When the transition state of the gas-phase protolysis Ni(Me-amd)2 + HCOOH → Ni(Me-amd)(HCOO) + HMe-amd (singlet path; HMe-amd: N,N'-dimethylacetamidine, Me-amd: N,N'-dimethylacetamidinate) is calculated with ωB97X-D3(BJ) (remark: spin-contaminated), the Ni-N distance (breaking bond) is 1.99 Å, the Ni-N Mayer bond order (breaking bond) is 0.66, the H-O distance (breaking bond) is 1.58 Å, the H-O Mayer bond order (breaking bond) is 0.26, the Ni-O distance (forming bond) is 2.09 Å and the Ni-O Mayer bond order (forming bond) is 0.38.